Computed values

formula & space group & system & functional & remark & result \\
\hline
hexagonal TiB2 & P6/mmm & C interstitial (C_i), another low site, C next to 4 B and 2 Ti, 1.54 Å from the nearest ideal Ti site & r2SCAN meta-GGA & not checked against measurements & site energy relative to the r2SCAN minimum, C surrounded by 2 B with displaced host B, ZPE-uncorrected 0.10 eV \\
MoC & P-6m2 & interstitial F, another low site, F takes a site of C and pushes that atom out, F next to 6 Mo and 3 C, host C displaced off the lattice sites, 0.43 Å from the nearest ideal C site & RPBE on rescaled r2SCAN geometries & not checked against measurements & ΔE without ZPE vs. the lowest-energy r2SCAN site (F next to 3 Mo and 6 C) -0.07 eV \\
cubic Mo3Al & Pm-3n & He interstitial (He_i), another low site, He next to 3 Mo and 1 Al, 1.68 Å from the nearest ideal Al site & r2SCAN+rVV10 on rescaled r2SCAN geometries & not checked against measurements & ΔE without ZPE vs. the lowest-energy r2SCAN site (He next to 3 Mo and 2 Al) 0.17 eV \\
Ni2Si & Pnma & interstitial B, another low site, B next to 6 Ni and 3 Si, 1.30 Å from the nearest ideal Si site & RPBE on rescaled r2SCAN geometries & not checked against measurements & ΔE without ZPE vs. the lowest-energy r2SCAN site (B next to 5 Ni and 3 Si) 0.08 eV \\
cubic PtAl2 & Fm-3m & C interstitial (C_i), another low site, C takes a site of Pt and pushes that atom out, C next to 6 Al, host Pt displaced off the lattice sites, 0.60 Å from the nearest ideal Pt site & RPBE on rescaled r2SCAN geometries & not checked against measurements; the lowest interstitial has a host atom off its site, which may take a high barrier to reach & ΔE vs. r2SCAN ground-state site (C coordinated by 5 Al, off-site host Pt), excl. ZPE 0.01 eV \\
orthorhombic IrSi & Pnma & Br interstitial (Br_i), another low site, Br takes a site of Si and pushes that atom out, Br next to 6 Ir and 2 Si, host Si displaced off the lattice sites, 0.14 Å from the nearest ideal Si site & r2SCAN meta-GGA & not checked against measurements; the lowest interstitial has a host atom off its site, which may take a high barrier to reach; the small cell strains the interstitial, raising its energy & ZPE-uncorrected site energy measured from the r2SCAN-preferred bromine site (coordination of 6 Ir and 3 Si, host silicon displaced off the lattice sites) 0.03 eV \\
orthorhombic ZrSi2 & Cmcm & Ar interstitial (Ar_i), another low site, Ar takes a site of Si and pushes that atom out, Ar next to 2 Zr and 7 Si, host Si displaced off the lattice sites, 0.66 Å from the nearest ideal Si site & PBEsol on rescaled r2SCAN geometries & not checked against measurements & ZPE-uncorrected site energy measured from the r2SCAN-preferred argon site (coordination of 2 Zr and 7 Si, host silicon displaced off the lattice sites) 0.01 eV \\